DFT results

TlNbO<sub>4</sub> (space group P2/c) | PBEsol | formation energy -1.90 eV atom⁻¹
ZrNiAgAl (space group P-6m2) | HSE06 (remark: doubtful: it includes the strain energy of another functional's geometry) | formation energy -0.34 eV atom⁻¹
Rb2AuI (space group R-3m) | r²SCAN | formation energy -1.05 eV atom⁻¹
Rb<sub>6</sub>Au<sub>2</sub>IBr<sub>3</sub> (space group C2) | PET-MAD-S 1.6+D3(BJ) (machine-learned potential) | formation energy -1.44 eV atom⁻¹
Ca3SeO6 (space group R-3) | TM | formation energy -2.28 eV atom⁻¹
Ti<sub>3</sub>Mo<sub>2</sub>WB<sub>6</sub> (space group C2) | MS0 | formation energy -0.75 eV atom⁻¹
Hf2Nb2Al3 (space group P6/mmm) | r²SCAN | formation energy -0.28 eV atom⁻¹
GaAl<sub>3</sub>P<sub>3</sub>Sb (space group Cm) | LDA (remark: doubtful: it includes the strain energy of another functional's geometry) | formation energy -0.36 eV atom⁻¹
Hf<sub>2</sub>S<sub>4</sub>BrCl<sub>3</sub> (space group P1) | r²SCAN (remark: doubtful: it includes the strain energy of another functional's geometry) | formation energy -1.55 eV atom⁻¹
CsAsN2 (space group Fd-3m) | r²SCAN | formation energy 0.20 eV atom⁻¹
TaNi<sub>6</sub>Cu (space group P-6m2) | PBEsol | formation energy -0.15 eV atom⁻¹
Be2Hg2Zn3Te7 (space group R3m) | AM05 (remark: doubtful: it includes the strain energy of another functional's geometry) | formation energy -0.26 eV atom⁻¹